Calculated properties

At the LAK on r2SCAN geometries level, a Zn atom (bonded to 4 O at 1.91 to 2.08 Å) in amorphous InGaZnO4 of low density (4.75 g/cm³) (defect-free, quenched sample 6) (remark: such values missed their lab check; a learned potential made the glass) shows a zinc-67 quadrupolar coupling C_Q of -19.1 MHz.